Crystal	Symmetry	Case	Method	Remark	Result
indium gallium zinc oxide	R3m	Ce$_{Ga}$, ordered model, charge +1, no free-carrier scattering, 1e20 defects/cm³, averaged over directions	HSE06 (partly with r²SCAN force constants) + T-matrix and Boltzmann transport	the same calculation in r2SCAN missed its lab check on dopants that give free carriers; the defect's scattering is probably a little low; the real, disordered material conducts heat much less well; probably a little high, from the phonon mesh	κ$_L$ reduction at 300 K 20 %; additional thermal resistivity at 300 K 10 m K/kW
β-Si3N4(0001) with 6.0 NH2 and 6.0 NH per nm²	-	band of the antisymmetric Ru-C stretch of C bonded to O and Ru (mixed with the skeletal bend at C bonded to three C and Ru; one mode per cell) at the reacting site after the step Ru(dmbd)(CO)3 → Ru(dmbd)(CO)2* + CO (dmbd = 2,3-dimethylbutadiene), 1.5 nm² cell	rev-vdW-DF2	not checked against measurements; the product may have lower forms; less sure, as it couples to atoms that were held	IR intensity per cell from the dynamic dipole normal to the surface 0.4 km/mol
zinc(II) oxide	-	Al$_{Zn}$–Ag$_{Zn}$ pair, charge 0, atom: O with 1 Al at 1.74 Å, 2 Zn at 1.97 to 1.98 Å and 1 Ag at 2.37 Å, 1.7 Å from the defect	PBEsol ΔSCF on r²SCAN geometries	such values missed their lab check	ΔBE(O 1s) vs. defect-free bulk -0.01 eV
N on C's site with added H near the interface of nitrided SiO2 on the polar faces of 4H-SiC	-	6.4 Å into the 4H-SiC from interface 1, the Si face, (0001), of 4H-SiC against nitrided SiO2	TASK	one site in one model; its depth differs with its charge; the same calculation in HSE06 missed its lab check	E$_t$ − E$_v$ (+2/0), 4H-SiC 0.82 eV
amorphous In-Ga-Zn oxide (In:Ga:Zn = 3:1:1)	-	O atom (bonded to 2 In, 1 Ga and 1 Zn; 2.73 Å from the defect) at an O vacancy (charge 0; the missing O was bonded to 1 In and 2 Ga; nearest metals In at 1.5 Å, Ga at 1.6 Å, Ga at 2.4 Å, Zn at 2.7 Å and In at 3.4 Å)	HSE06 on r²SCAN geometries	such values missed their lab check; a learned potential made the glass	NQCC C_Q for ¹⁷O -2.20 MHz
H-transfer step from adsorbed Ir(CH$_2$CHCH$_2$)(CO)$_3$ to the Ir(111) surface, Ir(CH$_2$CHCH$_2$)(CO)$_3$* → Ir(CH$_2$CHCH)(CO)$_3$* + H*	-	-	optB88-vdW//rev-vdW-DF2	this method puts whole depositions too far uphill; a bond is so stretched that an adsorbate may be little more than its pieces; a ligand is bound by another atom than usual	ΔE$_{rxn}$ (species adsorbed separately) 0.04 eV
ordered Hf$_{0.5}$Zr$_{0.5}$O$_2$	Pc	H$_{i}$–Ti$_{Hf}$ pair, polar orthorhombic phase, Hf and Zr in alternate (001) planes, charge -2, spin 1/2, about C1 symmetry, nucleus: O with 2 Zr at 2.10 to 2.22 Å, 1 Ti at 2.14 Å and 1 Hf at 2.25 Å, 2.14 Å from the atom with the most spin	HSE	-	oxygen-17 hyperfine interaction tensor eigenvalue closest to zero 0.18 MHz; oxygen-17 hyperfine interaction tensor eigenvalue with the middle absolute value 3.41 MHz; ¹⁷O principal hyperfine coupling constant (largest in magnitude) 4.09 MHz; core-polarization contribution to the ¹⁷O isotropic hyperfine coupling constant -0.50 MHz
amorphous InGaO_x (In/Ga = 1/5)	-	O atom (bonded to 2 In and 1 Ga; to 2 In and 2 Ga without the defect; 2.35 Å from the defect) at an O vacancy holding one H (charge -1; as H on metal; the missing O was bonded to 3 Ga; nearest metals Ga at 2.0 Å, Ga at 2.2 Å, Ga at 2.2 Å, Ga at 3.4 Å and In at 3.5 Å)	HSE06 on r²SCAN geometries	such values missed their lab check; a learned potential made the glass; it may ionize in a larger cell; metals trap two of the electrons, and in HSE06 such forms are almost never as stable as charge +1	NQCC C_Q for ¹⁷O -5.29 MHz
bixbyite In2O3	Ia-3	Re on In's site, on the In site with 6 O neighbours at a mean 2.19 Å, net spin 0 μB at charge +4 and 1 μB at charge +3	DD-r²SCAN	such values missed their lab check	E$_{em}$ for electron capture at q = +4 (vertical, if radiative) 1.69 eV; E$_{opt}$ (vertical), electron photoionization to the conduction band from charge +3 3.37 eV
H-terminated 4H-SiC(0001) with one H bonded to every topmost Si	-	recoil ejection of C from the surface, kick 50° from the outward normal at a random open azimuth to the C atom, which has 4 C-Si bonds to the surface and lies 2.10 Å below the highest atom, 0.98 nm² cell at 0 K, one trajectory after a recoil of 21.06 eV	r²SCAN molecular dynamics	-	normal component of the C kinetic energy after 4.67 fs 6.37 eV; normal component of the C kinetic energy after 10.02 fs 4.89 eV; normal component of the C kinetic energy after 16.2 fs 4.37 eV; normal component of the C kinetic energy after 22.5 fs 3.56 eV; normal component of the C kinetic energy after 28.93 fs 2.72 eV; normal component of the C kinetic energy after 37.51 fs 1.91 eV
amorphous InGaO_x (In/Ga = 3/1)	-	O atom (neighbours Ga at 1.86 Å (which has 4 O), Ga at 2.09 Å (6 O), In at 2.19 Å (6 O), In at 2.40 Å (6 O)), defect-free, quenched sample 6, rearranged to a lower form, 1 eV broadening, energy scale calibrated to ZnO's measured peak	r²SCAN with a full core hole	such values missed their lab check; a learned potential made the glass	5th peak energy in O K-XANES (of 6 peaks) 541.8 eV; 6th peak energy in O K-XANES (of 6 peaks) 546.4 eV
aluminum nitride	-	H$_{i}$–Be$_{Al}$ pair, charge 0, C3v symmetry	HSE06 at r²SCAN's lattice	-	d(H–N) at the defect 1.012 angstrom; H...N separation between the hydrogen of the defect and the closest acceptor it points towards 2.45 angstrom; interatomic distance d_Be–N from the defect Be, averaged over 3 adjacent N atoms 1.719 angstrom